O adatom on Si-precovered (15.8 per nm²), Si-terminated PtSi(011) (axes b < a < c), periodic surface cell of 1.58 square nanometres
functional: RPBE//rev-vdW-DF2
remark: the same calculation in rev-vdW-DF2 missed its lab check on clean surfaces; the surface itself rearranges; the search may have missed a lower arrangement of the layer
ΔE_ads relative to the clean surface (positive = weaker adsorption): -0.42 eV

monoclinic hafnia (P21/c), fluorine–strontium complex (F_O–Sr_Hf), charge 0, spin 1/2, on the O site with 3 Hf at a mean 2.08 Å, about C1 symmetry, nucleus: Hf with 7 O at 2.04 to 2.23 Å, 3.08 Å from the atom with the most spin
functional: r²SCAN on HSE06 geometries
remark: this charge is never the stable one; the isotropic part lacks core polarization
Hf-177 isotropic HFCC: -7.37 MHz
¹⁷⁷Hf anisotropic hyperfine parameter b (A∥ = a + 2b): -0.35 MHz